Calculated properties

Calculations on Ge1 O6 W2 in P21/c with DFT (r2SCAN) yield a volume of 10.5 Å³ per atom. Calculations on C2 Cu1 Ni2 in P-3m1 with DFT (r2SCAN) yield a volume of 9.4 Å³ per atom.